Compound, Space group, Case, Method, Remark, Result, lab value
Pt₂Ni₂Ga₃Al₃, Pm, +1.5% biaxial strain in the (001) plane, DFT-r2SCAN, -, density of states within about 0.2 eV of the Fermi level 0.211 states/eV per atom, -
MoCrSi₂, P2₁, "-2.4% biaxial strain in the (001) plane, other dimensions held", revPBE, -, density of states within about 0.2 eV of the Fermi level 0.847 states/eV per atom, -
tungsten telluride (WTe₂), -, "ultrathin sheet, +1.6% biaxial strain in its plane", DFT-r2SCAN, -, density of states within about 0.2 eV of the Fermi level 0.119 states/eV per atom, -
fcc titanium, -, -, DFT-PBEsol, -, density of states within about 0.2 eV of the Fermi level 1.644 states/eV per atom; mean Fermi velocity 3.561 10⁵ m/s; shear modulus (Hill average) 37.36 GPa; Young's modulus (Hill average) 101.2 GPa; elastic constant C11 141.0 GPa; elastic constant C12 104.0 GPa, "Ti (P63/mmc): shear modulus = 43 GPa (approximate), Young's modulus = 107 GPa (>99% pure)"
LiInOTe, Pmm2, -, PBEsol+D3, -, density of states within about 0.2 eV of the Fermi level 0.228 states/eV per atom; mean Fermi velocity 4.691 10⁵ m/s, -
Y₄Pd₄AlBi, P4/m, -3% uniaxial strain along [100], DFT-PBE, -, "density of states within about 0.2 eV of the Fermi level 0.590 states/eV per atom; uniaxial stress, positive in tension -2.429 GPa", -
dipalladium silicide (Pd₂Si), Fm3̄m, +0.5% biaxial strain in the (001) plane, DFT-PBE, -, "density of states within about 0.2 eV of the Fermi level 0.553 states/eV per atom; mean Fermi velocity 5.852 10⁵ m/s; energy relative to the unstrained cell -0.957 meV/atom; mean in-plane stress, positive in tension -0.882 GPa", -
MnZn, Pm-3m, -, DFT-PBE, -, density of states within about 0.2 eV of the Fermi level 0.501 states/eV per atom; mean Fermi velocity 3.172 10⁵ m/s; spin polarisation near the Fermi level -32.74 %; largest spin moment on one atom 2.822 μB, "Mn0.50Zn0.50 (alloy, β1, CsCl type, Pm-3m): ordered moment = 3.4 μB (for Mn, canted, total Mn moment, neutron diffraction)"
Ba₂Mn₃As₂O₂, I4̄m2, -3% uniaxial strain along [110], DFT-r2SCAN, -, density of states within about 0.2 eV of the Fermi level 0.298 states/eV per atom; largest spin moment on one atom 4.072 μB, -
PdCrO₂ delafossite, -, +1.2% shear strain between [0001] and [1-100], DFT-PBE, not the ground state; doubtful, density of states within about 0.2 eV of the Fermi level 0.327 states/eV per atom; spin polarisation near the Fermi level 20.47 %, -
PtPd₂Cd, C2/m, -, DFT-PBEsol, -, density of states within about 0.2 eV of the Fermi level 0.871 states/eV per atom; mean Fermi velocity 3.276 10⁵ m/s, -
AgO2, Cmcm, -, DFT (LDA), -, density of states within about 0.2 eV of the Fermi level 0.686 states/eV per atom, -